compound & symmetry & system & method & remark & result \\
\hline
InAs & F-43m & under a constant hydrostatic pressure of 8 GPa, in tension along [100], other stresses relaxed, stress and strain counted from the hydrostatic state & r2SCAN meta-GGA & past the first instability in r2SCAN; on a coarse k-mesh that may miss the band edges & band gap (at r2SCAN's highest stress) 0.00 eV \\
In$_{2}$O$_{3}$ & Ia$\bar{3}$, cubic & bixbyite-type, [111] tensile loading, all other stress components relaxed & r2SCAN meta-GGA & on a k-mesh that may miss the band edges & theoretical band gap (at 12.5% tensile strain) 1.26 eV; theoretical band gap (at 13.3% tensile strain) 1.24 eV; theoretical band gap (at 15% tensile strain) 1.20 eV; theoretical band gap (at 17.5% tensile strain) 1.16 eV \\
SrF2 & Fm-3m & fluorite-type structure, in shear on (001) along [110], other stresses relaxed & HSE06 on r2SCAN geometries & past the first instability in r2SCAN; on a coarse k-mesh that may miss the band edges & band gap (at r2SCAN's highest stress) 8.78 eV \\
AlP & F$\bar{4}$3m, cubic & under [111] uniaxial tensile stress & HSE06 on r2SCAN geometries & on a coarse k-mesh that may miss the band edges & band gap (at r2SCAN's highest stress) 1.51 eV \\
AlN & P6$_{3}$mc, hexagonal & cleavage on the (0001) plane, wurtzite, cleavage between layers spaced by 1.90 Å, complementary Al- and N-terminated faces & r2SCAN meta-GGA & on a k-mesh that may miss the band edges & theoretical band gap (at a rigid opening of 1.4 Å) 0.43 eV; theoretical band gap (at a rigid opening of 1.9 Å) 0.00 eV; theoretical band gap (at a rigid opening of 2.6 Å) 0.00 eV; theoretical band gap (at a rigid opening of 3.6 Å) 0.00 eV \\
CdTe & F-43m & in uniaxial strain normal to (111), lateral lattice held & HSE06 on r2SCAN geometries & on a coarse k-mesh that may miss the band edges & band gap (at r2SCAN's highest stress) 0.97 eV \\
SiC & F-43m & in biaxial tension in (100), equal strains in the plane, free along its normal & r2SCAN meta-GGA & on a k-mesh that may miss the band edges & theoretical band gap (at 22% biaxial strain) 0.00 eV; theoretical band gap (at 24% biaxial strain) 0.00 eV; theoretical band gap (at 26% biaxial strain) 0.00 eV; theoretical band gap (at 28% biaxial strain) 0.00 eV; theoretical band gap (at 30% biaxial strain) 0.00 eV; theoretical band gap (at 32% biaxial strain) 0.00 eV \\
Ge & Fd$\bar{3}$m, cubic & ordered alloy with As on 1 of 16 Ge sites, charge-neutral Ge$_{15}$As cell with F$\bar{4}$3m symmetry, under [111] uniaxial tensile stress, remaining stresses zero & HSE06 on r2SCAN geometries & on a coarse k-mesh that may miss the band edges & band gap (from the highest filled to the lowest empty level, so zero if the guest adds carriers, at r2SCAN's highest stress) 0.00 eV \\